DFT results

* TaCo2O4 (Imma, #74): PET-OMat-S (machine-learned potential) (remark: without LO-TO splitting) highest zone-center phonon frequency 609 cm⁻¹
* gallium(II) telluride, atomically thin sheet: MS2 mean electron effective mass 0.28 electron masses
* CoPtFeMn (Pmmm, #47): GGA-PBEsol volume 12.0 Å³ per atom
* ordered In0.25Ga0.75Te0.25Se0.75 (P3m1, #156), +0.75% equibiaxial strain in (0001): PBE+D3(BJ) energy relative to the unstrained cell 0.783 meV/atom, mean in-plane stress, positive in tension 0.676 GPa
* SnMgS2 (P4mm, #99), same cell size and shape as CdSnS2: rev-vdW-DF2 calculated band gap 0.17 eV
* ordered Sn0.125Si0.875 (Pmm2, #25): LDA shear modulus (Hill average) 58.69 GPa, Young's modulus (Hill average) 144.0 GPa, Poisson's ratio (Hill average) 0.227, Vickers hardness (empirical estimate) 8.861 GPa, longitudinal speed of sound in a polycrystal 7.295 km/s
* ordered Ga0.5Al0.5N (P3m1, #156), -3.6% equibiaxial strain in (0001): LAK hole mass (harmonic mean over directions) 0.734 m_e
* ordered Ga0.5Al0.5As (P3m1, #156): GGA-PBEsol volume 22.8 Å³ per atom